First-principles data

| Formula | Symmetry | Functional | Remark | Result |
|---|---|---|---|---|
| MoRu5Al4 | P4/mmm | PET-MAD-S 1.6 (machine-learned potential) | - | shear modulus (VRH average) 104.6 GPa; E_Hill 267.8 GPa; C11 315.1 GPa; C12 139.9 GPa; C13 146.8 GPa; C33 335.2 GPa |
| CdZn2SeTe2 | No. 3 | r2SCAN | - | softest optical mode frequency at q = 0 (negative if unstable) 28.02 cm^-1 |
| GeZr3O8 | No. 121 | PBEsol | without LO-TO splitting | highest phonon wavenumber at q = 0 (without LO–TO splitting) 736 cm^-1 |
| Mg3Y2Hf | No. 123 | PBEsol | - | density of states N(E) averaged over approximately EF ± 0.2 eV 1.060 states/eV per atom; shear modulus (VRH average) 24.22 GPa; E_Hill 62.79 GPa; C11 64.09 GPa; C12 45.22 GPa; C13 46.75 GPa |